DFT results

formula & system & theory & remark & E$_B$(Mo 3d5/2) (E$_F$ = 0, calibrated to one experimental line) [eV] & ΔBE(Mo 3d5/2) vs. the substrate peak [eV] & initial-state component of the Mo 3d5/2 binding energy shift with respect to the substrate line [eV] & relaxation contribution to the Mo 3d5/2 chemical shift with respect to the substrate peak [eV] \\
\hline
bare Mo(110) & surface Mo atom (bonded to 10 Mo, and to O and Si of the adsorbate; 0.2 Å above the adsorbate-free surface's top heavy atom) beside reacted Si(nPr)(OMe)3 (split into C5H13O2Si (on Mo) and CH3O (on Mo)), coverage 0.65 per nm² & r2SCAN ΔSCF on r2SCAN+rVV10 geometries & its lab check passed, but had no case like this; other products may be lower & 227.84 & -0.05 & 0.10 & -0.15 \\